DFT results

Q: What does DFT-r2SCAN give for tetragonal Sc5Si2As in I4/mcm, No. 140?
A: The site moments (As) is -0.05 μB.